In3Rh2 (Immm) by DFT (r2SCAN) => Im ε_inter at ħω = 3 eV 9.9, Im ε_inter at ħω = 5 eV 12
CsCu3TiSe4 (P21/m) by r²SCAN+rVV10 => E_above_hull 0.0 meV per atom, cohesive energy per atom 4.08 eV atom⁻¹, D_calc 5.29 g cm⁻³
Gd4Po3S4 (C2/m) by r²SCAN+rVV10 => V_zz(Gd) 6.84 ×10²¹ V/m², asymmetry parameter of the electric field gradient at Gd 0.58, size of the Gd NMR quadrupolar coupling C_Q 210 MHz, Gd NQR frequency ν_NQR (highest line) 111 MHz
MoKSbO5 (P2_1/c) by DFT (r2SCAN) => elastic stiffness C11 67.7 GPa, elastic stiffness C12 27.3 GPa, elastic stiffness C13 18.8 GPa, elastic stiffness C22 34.8 GPa, elastic stiffness C23 14.2 GPa, elastic stiffness C33 43.6 GPa
Re2EuO8 (P-3m1) by r²SCAN+rVV10 => fully spin-polarised energy range at the top of the valence band 4.09 eV, energy of the other spin channel's band edge above the conduction band minimum 0.21 eV
βI-lithium cobalt orthosilicate by r²SCAN+U => G-modulus 47.1 GPa, Young's modulus E 122 GPa, Poisson's ratio ν 0.29, D_calc 3.34 g cm⁻³, bulk modulus B 96.3 GPa, elastic anisotropy index Aᵁ 0.08
BiSnSr2N (P4/mmm) by r²SCAN+rVV10 => product of resistivity and electron mean free path along the least favourable axis 28.9 ×10⁻¹⁶ Ω m²
(NH4)2VF5 (Pnma) by r²SCAN+U+rVV10 => E_above_hull 0.0 meV per atom, D_calc 2.36 g cm⁻³